Calculated properties

- CH<sub>3</sub>N(CH<sub>2</sub>)CH<sub>3</sub>(ads) → CH<sub>3</sub>N(CH)CH<sub>3</sub>(ads) + H(ads) on the Rh(111) surface: harmonic transition-state theory on optB88-vdW//rev-vdW-DF2 (remark: the same calculation in rev-vdW-DF2 missed its lab check on barriers) log10 of the forward rate constant in s⁻¹ (200 °C) 8.6, log10 of the forward rate constant in s⁻¹ (300 °C) 9.3, log10 of the forward rate constant in s⁻¹ (400 °C) 9.9, log10 of the backward rate constant in s⁻¹ (300 °C, per site at unit coverages) 7.5
- RuCl(CO)* → RuCl* + CO* on I-precovered, Al-terminated RuAl(100) (5.6 I/nm²), supercell area of 1.07 nm²: harmonic transition-state theory on optB88-vdW//rev-vdW-DF2 (remark: the same calculation in rev-vdW-DF2 missed its lab check on clean surfaces' barriers; the barrier may be too high, as the path starts above the reactants' lowest state; the saddle has no imaginary mode on a rigid slab; the surface itself rearranges) log10 of the forward rate constant in s⁻¹ (200 °C) -6.2, log10 of the forward rate constant in s⁻¹ (300 °C) -2.9, log10 of the forward rate constant in s⁻¹ (400 °C) -0.5
- breakdown of C<sub>2</sub>H<sub>5</sub> already adsorbed on molybdenum (321) into CH<sub>3</sub>* and CH<sub>2</sub>*: harmonic transition-state theory on optB88-vdW//rev-vdW-DF2 (remark: the same calculation in rev-vdW-DF2 missed its lab check on barriers) log10 of the forward rate constant in s⁻¹ (200 °C) -0.7, log10 of the forward rate constant in s⁻¹ (300 °C) 1.8, log10 of the forward rate constant in s⁻¹ (400 °C) 3.6, log10 of the backward rate constant in s⁻¹ (300 °C, per site at unit coverages) -1.7
- the reaction Ir(EtCp)* + H* → Ir* + EtCpH* on Ir(111), EtCpH: 1-ethylcyclopentadiene: harmonic transition-state theory on RPBE//rev-vdW-DF2 (remark: the path may rise further; only an estimate, as no saddle converged) log10 of the forward rate constant in s⁻¹ (200 °C, per site at unit coverages) -15.7, log10 of the forward rate constant in s⁻¹ (300 °C, per site at unit coverages) -11.2, log10 of the forward rate constant in s⁻¹ (400 °C, per site at unit coverages) -8.1, log10 of the backward rate constant in s⁻¹ (300 °C, per site at unit coverages) 6.9
- CCCHCHCHCHCHO(ads) → CCCHCHCHCHCO(ads) + H(ads) on the Cu(111) surface: harmonic transition-state theory on optB88-vdW//rev-vdW-DF2 (remark: the same calculation in rev-vdW-DF2 missed its lab check on barriers) log10 of the forward rate constant in s⁻¹ (200 °C) 1.1, log10 of the forward rate constant in s⁻¹ (300 °C) 3.4, log10 of the forward rate constant in s⁻¹ (400 °C) 5.0, log10 of the backward rate constant in s⁻¹ (300 °C, per site at unit coverages) 6.1
- the reaction HCHO* → CH2* + O* on Si-terminated PtSi(011) (axes b < a < c): harmonic transition-state theory on r2SCAN+rVV10//rev-vdW-DF2 (remark: the same calculation in rev-vdW-DF2 missed its lab check on barriers) log10 of the forward rate constant in s⁻¹ (200 °C) 2.8, log10 of the forward rate constant in s⁻¹ (300 °C) 4.8, log10 of the forward rate constant in s⁻¹ (400 °C) 6.1, log10 of the reaction probability per collision from the gas (300 °C) 0.0
- conversion of Ta(NH<sub>2</sub>)Br<sub>2</sub>* to Ta(HBr)(NH)Br* on N-terminated ε-TaN(10-11): harmonic transition-state theory on rev-vdW-DF2 (remark: this method missed its lab check on barriers; only an estimate, as no saddle converged) log10 of the forward rate constant in s⁻¹ (200 °C) -1.3, log10 of the forward rate constant in s⁻¹ (300 °C) 1.4, log10 of the forward rate constant in s⁻¹ (400 °C) 3.2, log10 of the backward rate constant in s⁻¹ (300 °C) 13.1
- bond scission of adsorbed SiBr<sub>3</sub>N(CH<sub>3</sub>)<sub>2</sub> that gives N(CH<sub>3</sub>)<sub>2</sub>* and SiBr<sub>3</sub>* on the Si-terminated (10-12) surface of NbSi<sub>2</sub>: harmonic transition-state theory on r2SCAN+rVV10//rev-vdW-DF2 (remark: the same calculation in rev-vdW-DF2 missed its lab check on barriers) log10 of the forward rate constant in s⁻¹ (200 °C) -0.4, log10 of the forward rate constant in s⁻¹ (300 °C) 1.9, log10 of the forward rate constant in s⁻¹ (400 °C) 3.6, log10 of the backward rate constant in s⁻¹ (300 °C, per site at unit coverages) -7.5, log10 of the reaction probability per collision from the gas (300 °C) -9.9
- surface step N<sub>2</sub>H<sub>4</sub>* + O* → NH<sub>2</sub>NH* + OH* on the (10-15) face of ruthenium: harmonic transition-state theory on RPBE//rev-vdW-DF2 (remark: the barrier may be too low, as DFT didn't follow the whole path) log10 of the forward rate constant in s⁻¹ (200 °C, per site at unit coverages) 4.2, log10 of the forward rate constant in s⁻¹ (300 °C, per site at unit coverages) 5.6, log10 of the forward rate constant in s⁻¹ (400 °C, per site at unit coverages) 6.6, log10 of the backward rate constant in s⁻¹ (300 °C, per site at unit coverages) 5.0
- bond scission of adsorbed CH<sub>3</sub>CCHCCH that gives CH<sub>3</sub>CCH* and CHC* on the Si-terminated (111) surface of NiSi<sub>2</sub>: harmonic transition-state theory on r2SCAN+rVV10//rev-vdW-DF2 (remark: the same calculation in rev-vdW-DF2 missed its lab check on barriers) log10 of the forward rate constant in s⁻¹ (200 °C) -7.9, log10 of the forward rate constant in s⁻¹ (300 °C) -4.1, log10 of the forward rate constant in s⁻¹ (400 °C) -1.4, log10 of the backward rate constant in s⁻¹ (300 °C, per site at unit coverages) 7.4
- reaction MoCp(NH)* → MoCpN* + H* on Mo/N-terminated β-Mo2N(001): harmonic transition-state theory on RPBE//rev-vdW-DF2 log10 of the forward rate constant in s⁻¹ (200 °C) 1.8, log10 of the forward rate constant in s⁻¹ (300 °C) 3.9, log10 of the forward rate constant in s⁻¹ (400 °C) 5.3, log10 of the backward rate constant in s⁻¹ (300 °C, per site at unit coverages) 6.6
- CH<sub>2</sub>CHCH(ads) → CH<sub>2</sub>CHC(ads) + H(ads) on CoSi(100) with mixed Co/Si termination: harmonic transition-state theory on optB88-vdW//rev-vdW-DF2 (remark: the same calculation in rev-vdW-DF2 missed its lab check on barriers) log10 of the forward rate constant in s⁻¹ (200 °C) 4.4, log10 of the forward rate constant in s⁻¹ (300 °C) 5.9, log10 of the forward rate constant in s⁻¹ (400 °C) 7.0, log10 of the backward rate constant in s⁻¹ (300 °C, per site at unit coverages) 8.9